Computed values

Compound; Space group; System; experimental value; Functional; Remark; Result
TiMnPt2Ga2; P-3m1; -; -; r²SCAN+SOC; -; "orbital moment per Pt atom (M ∥ a) 0.008 Bohr magnetons; orbital moment per Ga atom (M ∥ a) 0.000 Bohr magnetons"
YHf2Ir2; I4/mmm; 193Ir Mössbauer spectrum; -; DFT-r2SCAN; -; "Ir Mössbauer ΔEQ -2.27 mm/s; iridium electric field gradient (Vzz) -14.7 ×10²¹ V/m²; asymmetry parameter of the electric field gradient at Ir 0.00"
GaAlP2; P-4m2; Gd on Ga's site, in the growth that favours it most; -; r²SCAN with HSE06 band edges; -; formation energy with the Fermi level at midgap 2.30 eV
Mn5Co6Ge; Immm; -; -; r²SCAN+SOC; -; "magnetic anisotropy constant K 0.10 MJ/m³; magneto-crystalline anisotropy energy E_MCA 0.0082 meV per magnetic atom; μ₀H_K 0.15 T; magnetic hardness parameter √(K/(μ₀M_s²)) 0.20; theoretical maximum energy product 192 kJ/m³"
FePt; I41/amd; -; FePt (L1_0, P4/mmm): magnetic anisotropy constant = 6.6 MJ/m³ (uniaxial Ku); r²SCAN+SOC; -; "magnetic anisotropy constant K 2.04 MJ/m³; magneto-crystalline anisotropy energy E_MCA 0.36 meV per magnetic atom; μ₀H_K 3.4 T; magnetic hardness parameter √(K/(μ₀M_s²)) 1.06; theoretical maximum energy product 456 kJ/m³"
Pt4Zn3In; I4/mmm; -; -; DFT-r2SCAN; -; "platinum electric field gradient (Vzz) 16.1 ×10²¹ V/m²; asymmetry parameter of the electric field gradient at Pt 0.13"
Ba2LaTaO6; C2/m; antisite barium on the lanthanum sublattice, at the chemical potential limit most favorable to the defect; -; r²SCAN with HSE06 band edges; -; "formation energy (charge 0, Fermi level at VBM) 1.21 eV; formation energy (charge -1, Fermi level at VBM) 2.19 eV"
CsRbAuBr; R3m; 197Au Mössbauer resonance; -; r²SCAN+rVV10; -; "Au Mössbauer ΔEQ 0.06 mm/s; gold electric field gradient (Vzz) 0.52 ×10²¹ V/m²; asymmetry parameter of the electric field gradient at Au 0.00"
C26H30Co2N16O6; P-1; -; -; r²SCAN+rVV10; -; "average QTAIM atomic volume of Co 9.2 Å³; average QTAIM atomic volume of C 9.5 Å³; average QTAIM atomic volume of O 16.2 Å³; average QTAIM atomic volume of N 13.4 Å³; average QTAIM atomic volume of H 6.0 Å³"
GeIrSe4; C2/m; -; -; r²SCAN+rVV10; -; "absolute value of the nuclear quadrupole coupling constant of iridium 171 MHz; frequency of the uppermost Ir NQR line 85.9 MHz"
PO2F; P212121; -; -; r²SCAN+rVV10; -; "per-axis rms displacement of P atoms from equilibrium at 0 K 0.047 angstrom; per-axis rms displacement of O atoms from equilibrium at 0 K 0.068 angstrom; per-axis rms displacement of F atoms from equilibrium at 0 K 0.068 angstrom"
Al2GeO4F2; Pnma; Ga on Ge's site, in the growth that favours it most; -; r²SCAN with HSE06 band edges; further charges may be stable; formation energy with the Fermi level at midgap 0.12 eV
tetragonal Sr2MgMoO6; -; antisite strontium on the magnesium sublattice, at the chemical potential limit most favorable to the defect; -; r²SCAN with HSE06 band edges; -; "formation energy (charge +1, Fermi level at VBM) 1.13 eV; formation energy (charge 0, Fermi level at VBM) 2.12 eV"
Y6Rh5Au; Cmmm; 197Au Mössbauer resonance; -; DFT-r2SCAN; -; "Au Mössbauer ΔEQ 0.14 mm/s; gold electric field gradient (Vzz) 1.25 ×10²¹ V/m²; asymmetry parameter of the electric field gradient at Au 0.38"
Ti3Fe2Sn3; P-62m; -; -; DFT-r2SCAN; -; mean Fe spin moment together with the spin it induces in its surroundings 1.12 Bohr magnetons
ZnBeTe2; Pmn21; -; -; r²SCAN+rVV10 and r²SCAN; -; m* (hole polaron) 0.41 m0
AuAsO4; C2/c; tungsten on the arsenic site; -; r²SCAN with HSE06 band edges; -; "ZPL for capture of a valence-band hole (initial charge state 0) 2.35 eV; lattice relaxation energy for hole capture by the 0 charge state 0.30 eV; mean energy of the phonons coupled to hole capture by a centre of charge 0 79 meV; Eem (radiative h⁺ capture, initial charge 0) 2.06 eV; emission bandwidth at 300 K for hole capture by a center of charge 0 0.38 eV"
In2O3 glass; -; nitrogen on the oxygen site; -; DFT-HSE06; "this method failed its lab check; a learned potential made the glass"; "std. dev. of the +1/0 charge transition level (above VBM, over sites) 0.52 eV; std. dev. of the 0/-1 charge transition level (above VBM, over sites) 0.29 eV; std. dev. of the +1/-1 charge transition level (above VBM, over sites) 0.21 eV"
amorphous SiO2 covered by MoW; -; -; -; DFT-r2SCAN; "a learned potential made the glass; the effective work function missed its lab check"; unrelaxed W_sep 1.780 J m⁻²
In0.125Al0.3125Ga0.5625N/In0.375Al0.625N, (0001) orientation, at the in-plane lattice constant of ZnO; -; -; -; HSE06+SOC; the electron barrier from the first layer into the second missed its lab check; "CBO (In0.375Al0.625N relative to In0.125Al0.3125Ga0.5625N) -0.390 eV; calculated Eg(In0.375Al0.625N) 2.892 eV"
Y5Co2Ag; I4/mcm; -; -; r²SCAN+SOC; -; "μ_orb of Ag (spins ∥ c) -0.007 Bohr magnetons; orbital moment per Ag atom (M ∥ a) -0.006 Bohr magnetons"
SrBi6V4O20; P-1; negative charge carriers (e⁻); -; r²SCAN+SOC; The electrons are so heavy that they may hop rather than move in bands, which the calculation assumes; "peak thermoelectric power factor per relaxation time at 600 K 5.0 ×10¹⁰ W/(m K² s); peak thermoelectric power factor per relaxation time at 900 K 5.2 ×10¹⁰ W/(m K² s)"
KV(HPO3)2; Cmc21; for T = 300 K; -; r²SCAN+U; -; "four-phonon percentage of the total scattering rate of heat-carrying phonons 29; percentage contribution of tunneling to thermal conductivity 20"
Rb3AgCu2Cl8; P-3m1; -; -; DFT-HSE06; -; largest absolute integrated magnetization in any Cu atomic sphere 0.68 Bohr magnetons
Bi4SnTe7; P-3m1; holes; -; r²SCAN+SOC; The undoped crystal's own electrons and holes change the coefficient by 10 μV/K or more up to 10¹⁹ per cm³ at 300 K, up to 10²⁰ at 600 K and up to 10²⁰ at 900 K, and the second set's often at heavier doping and lower temperature too. Those values, of which some even have their sign reversed, hang on the gap, and on giving electrons and holes the same relaxation time. r2SCAN usually makes a gap too narrow. HSE06 gives these bands a gap of 0.06 eV; thermoelectric power at 300 K and a carrier density of 1e+21 cm⁻³ -9 μV/K
Ga4TiO8; C2/m; interstitial titanium; -; r²SCAN with HSE06 band edges; further charges may be stable; "(3+/4+) charge transition level above the VBM 2.45 eV; (3+/4+) charge transition level below the CBM 1.81 eV; (2+/3+) charge transition level above the VBM 3.18 eV; (2+/3+) charge transition level below the CBM 1.08 eV"
NiIr; Pnma; 193Ir Mössbauer resonance; -; DFT-r2SCAN; -; "Ir Mössbauer ΔEQ 0.44 mm/s; iridium electric field gradient (Vzz) 2.69 ×10²¹ V/m²; asymmetry parameter of the electric field gradient at Ir 0.61"
rhombohedral LaAlO3; R-3c; complex of nitrogen on the oxygen site and calcium on the lanthanum site; -; PBE0; "Ca_La–N_O(+6) may not be converged; Ca_La–N_O(+5) may not be converged"; (5+/6+) charge transition level above the VBM 0.40 eV
MgS; R3m; holes; -; HSE06+SOC; -; "peak thermoelectric power factor per relaxation time at 300 K 8.8 ×10¹⁰ W/(m K² s); peak thermoelectric power factor per relaxation time at 600 K 29 ×10¹⁰ W/(m K² s); peak thermoelectric power factor per relaxation time at 900 K 50 ×10¹⁰ W/(m K² s)"
Ag2AuSiTe4; I-42m; 197Au Mössbauer resonance; -; r²SCAN+rVV10; -; "Au Mössbauer ΔEQ 0.85 mm/s; gold electric field gradient (Vzz) 8.05 ×10²¹ V/m²; asymmetry parameter of the electric field gradient at Au 0.00"
Ti2FePd; P4/mmm; -; -; DFT-r2SCAN; -; mean spins by Hirshfeld partitioning (Fe) 1.74 μB
orthorhombic FeS2; -; fluorine on the sulfur site; -; DFT-HSE06; -; "(0/1+) charge transition level above the VBM 0.38 eV; (0/1+) charge transition level below the CBM 1.85 eV; (1−/0) charge transition level above the VBM 1.44 eV; (1−/0) charge transition level below the CBM 0.80 eV"